Computed values

When Na3AgS2 in Ibam (+1% biaxial strain in the (001) plane) is calculated with PBE (remark: doubtful), the mh* (harmonic average over directions) is 1.257 m0. We ran PBE on LaAuTi2O6 in P4/mmm (remark: doubtful) and found that its mh* (harmonic average over directions) is 1.351 m0. When SnGeSi2O8 in P3, #143 is calculated with GLLB-SC, the mh* (harmonic average over directions) is 3.010 m0. We ran r2SCAN on K2NaAsCl6 in Fm-3m, #225 (P = 2 GPa) and found that its mh* (harmonic average over directions) is 2.153 m0. We ran PBE+D3 on PbCd4S4Se in I-4m2 (+3% biaxial strain in the (100) plane) and found that its mh* (harmonic average over directions) is 1.422 m0. We ran PBE+SOC on B1 barium monoxide (P = 4 GPa) and found that its mh* (harmonic average over directions) is 0.948 m0. We ran PBEsol on α-LiH2N in I-4, #82 and found that its mh* (harmonic average over directions) is 3.887 m0. When W4S3Se5 in P3m1, #156 (under biaxial strain of -2% in the (0001) plane) is calculated with LDA, the mh* (harmonic average over directions) is 1.028 m0. We ran LDA on Cd2SSe in I212121, #24 (+2% biaxial strain parallel to (001), zero out-of-plane strain) and found that its mh* (harmonic average over directions) is 0.127 m0. When Sc2InN3 in P-3m1, #164 (under uniaxial strain of -1% in the [0001] direction) is calculated with r2SCAN+D3(BJ) (remark: doubtful), the mh* (harmonic average over directions) is 0.414 m0. When In2GaAlO6 in Cm, #8 is calculated with PBE, the mh* (harmonic average over directions) is 3.323 m0. When InGa2AlO6 in R3, #146 is calculated with r2SCAN+D4 (remark: doubtful), the mh* (harmonic average over directions) is 1.481 m0. We ran PBEsol on MgZnSSe in P3m1, #156 (P = 3 GPa) and found that its mh* (harmonic average over directions) is 0.397 m0. When BaSnHfZrO6 in R3m, #160 is calculated with PBE, the mh* (harmonic average over directions) is 1.251 m0. We ran LDA on Mg2SnSiO6 in R3, #146 and found that its mh* (harmonic average over directions) is 2.034 m0. We ran r2SCAN+D3(BJ) on Sn5ZnO6 in P4mm, #99 and found that its mh* (harmonic average over directions) is 1.228 m0.